When ordered NaBr0.5I0.5 (P4/mmm) is calculated with PET-OMat-S (machine-learned potential), the formation energy is -1.51 eV atom⁻¹.

We ran PBEsol on KBiHfTiO6 (F-43m) and found that its formation energy is -2.49 eV atom⁻¹.

When MgBeSe2 (P3m1) is calculated with PBEsol, the formation energy is -0.91 eV atom⁻¹.

We ran r²SCAN on In5PBi2Sb2 (I-4m2) and found that its formation energy is -0.16 eV atom⁻¹.

When ordered Mo0.75W0.25Se3 (Cm) is calculated with vdW-DF-cx (remark: doubtful: it includes the strain energy of another functional's geometry), the formation energy is -0.05 eV atom⁻¹.

We ran r²SCAN on RbSmO2 (R-3m) (remark: doubtful: it includes the strain energy of another functional's geometry) and found that its formation energy is -2.70 eV atom⁻¹.

When In2Pb (Fm-3m) is calculated with PBEsol, the formation energy is 0.14 eV atom⁻¹.

When Cd3LaZr2 (P4/mmm) is calculated with r²SCAN, the formation energy is -0.17 eV atom⁻¹.

When Cs2ScBr5 (P4/mmm) is calculated with MS0, the formation energy is -2.04 eV atom⁻¹.

When Fe5Co2Pd (R3m) is calculated with PBEsol, the formation energy is 0.08 eV atom⁻¹.

We ran r²SCAN on Mg2PbGeO4 (Cm) and found that its formation energy is -1.82 eV atom⁻¹.

We ran PBEsol on ordered InAs0.2Sb0.8 (I-4) and found that its formation energy is -0.09 eV atom⁻¹.

When Ru8Ge (I4/mmm) is calculated with PBEsol, the formation energy is 0.05 eV atom⁻¹.

We ran PBEsol on ordered Sr0.5Ca0.5PbTe2 (Imma) (Imma site ordering, fraction of unlike pairs = 62%) and found that its formation energy is -1.00 eV atom⁻¹.

When TaMo3S2Se4Te2 (P3m1) is calculated with rev-vdW-DF2, the formation energy is -0.62 eV atom⁻¹.

We ran r2SCAN-L on MoCoSi (P4/nmm) and found that its formation energy is -0.33 eV atom⁻¹.

We ran r²SCAN on NbCu2 (I4/mmm) and found that its formation energy is 0.07 eV atom⁻¹.

We ran PET-OMat-S (machine-learned potential) on LiVRuSi (F-43m) and found that its formation energy is -0.49 eV atom⁻¹.

We ran r²SCAN on cubic perovskite KUO3 and found that its formation energy is -3.28 eV atom⁻¹. In the lab, it shows a formation enthalpy of -3.1568 eV/atom (powder, 298.15 K, solution calorimetry).

When C6H6Br2As2O (P-1) is calculated with HSE06+D3(BJ), the formation energy is 0.03 eV atom⁻¹.

When Ba2Ag4Sn3Pb (P-4m2) is calculated with GAM, the formation energy is -0.12 eV atom⁻¹.

We ran r²SCAN on ordered Sr2Au3Al0.5Ga0.5 (Fmm2) and found that its formation energy is -0.75 eV atom⁻¹.

When TaNb2SiC4 (P3m1) (P3m1 site ordering, fraction of unlike pairs = 10%) is calculated with SevenNet-l3i5 (machine-learned potential), the formation energy is 0.03 eV atom⁻¹.

When Au4In (Imma) is calculated with LDA (remark: doubtful: it includes the strain energy of another functional's geometry), the formation energy is -0.07 eV atom⁻¹.